DFT results

1. GdGa2 (P6/mmm), +2% uniaxial strain along [1-100]: r²SCAN net moment 2.43 μB per atom
2. fluorite americium dioxide: HSE net moment 1.67 μB per atom
3. FeNiAs (P-62m), parallel (FM) spin order: PBEsol+SOC net moment 0.45 μB per atom
4. isoferroplatinum (FePt<sub>3</sub>), at p = 10 GPa: LDA (remark: not the ground state) net moment 1.01 μB per atom [observed: FePt3 (disordered fcc, Fm-3m) at ambient pressure: saturation moment per atom = 1 μB (disordered by cold working, low temperature)]